Simulation summary

## monoclinic hafnia [P2$_1$/c], complex of substitutional aluminum on the hafnium site and a vacancy on the oxygen sublattice, charge 0, spin 1/2, on the O site with 3 Hf at a mean 2.08 Å, about C1 symmetry, nucleus: Hf with 6 O at 2.03 to 2.25 Å, 3.41 Å from the atom with the most spin
DD-PBE0 on HSE06 geometries results
spin density integrated over the atom's Voronoi cell: 0.234 electrons

## the gas-phase dissociation W(vinyl)Cl5 → WCl5 + C2H3
r²SCAN-D4//ωB97X-D3(BJ) results
remark: not checked against measurements
bond dissociation energy at 0 K: 1.47 eV

## regular Si-Si bond with added H and OH near the interface of nitrided SiO2 on Si(001), 1.2 Å into the Si from interface 1
r²SCAN results
remark: one site in one model; one charge is only metastable; a lower structure may be missing; its rebonding leaves an atom further out short of a bond; the defect moves or rebonds away from this site; the same calculation in HSE06 missed its lab check
0/-1 trap level above the silicon valence band edge: 2.28 eV

## amorphous phase of InGaZnO$_4$ (3 K/ps quench), In atom (bonded to 6 O; 2.82 Å from the defect) at interstitial H (charge -1; as a hydroxyl; nearest metals Zn at 2.3 Å, Ga at 2.3 Å, In at 2.5 Å, Ga at 2.8 Å and In at 2.8 Å)
HSE06 on r²SCAN geometries results
remark: such values missed their lab check, which had only other elements; a learned potential made the glass; it may ionize in a larger cell; metals trap two of the electrons, and in HSE06 such forms are almost never as stable as charge +1
¹¹⁵In nuclear quadrupole coupling constant (C_Q): 215 MHz

## CsCl-type MgAu, r2SCAN structure
r²SCAN + SOC results
v$_F$ (Fermi-surface average): 14.1 ×10⁵ m/s

## atomic O coadsorbed with 3.9 preadsorbed C atoms per nm² on Ir(111), 1.03 nm² cell
RPBE//rev-vdW-DF2 results
remark: the same calculation in rev-vdW-DF2 missed its lab check on clean surfaces; the search may have missed a lower arrangement of the layer
formation energy relative to H$_2$O(g) and H$_2$(g): 1.30 eV
change in adsorbate binding energy from the clean surface (positive = weakened, negative = strengthened): 0.46 eV

## a free-standing (011) film of 10 cation layers cut from monoclinic (P21/c) ZrO2, bare
PBEsol on r²SCAN+rVV10 geometries results
remark: not checked against measurements
surface formation energy (mean of both faces): 1.49 J m⁻²
energy with respect to the bulk monoclinic (P21/c) phase: 353.1 meV per cation
magnitude of the vacuum-level offset between the two faces: 0.00 eV

## SiO$_2$ (amorphous, dried, strained and exposed Si, free OH: 1.4/nm²), surface Si atom (bonded to 3 O, and to O of the adsorbate; 1.5 Å below the adsorbate-free surface's top heavy atom) beside reacted tBuCOOH (split into C5H9O2 (on Si) and H (on O)), coverage 0.69 per nm²
r²SCAN+rVV10 results
remark: one small patch, and a learned potential made the glass; the surface is metastable, as it has a lower form; other products may be lower
minimum bond distance r$_{min}$(Si–O): 1.61 Å
d$_{max}$(Si–O): 1.62 Å
surface–adsorbate Si–O bond length: 1.66 Å